PBEsol predicts that wurtzite Zn0.67Mg0.33O alloyed with Ca at 8.33% of the cation sites (stress-free, Zn28Mg16Ca4O48 SQS supercell, one configuration) (remark: not checked against measurements) has a longitudinal wave velocity along the c axis at constant electric displacement of 6.49 km/s.